AlGa₃Rh₂Sc₂ (Cm) / r2SCAN / formation energy -0.83 eV/atom
AlAu₃ (Pmmn) / r2SCAN / formation energy -0.21 eV/atom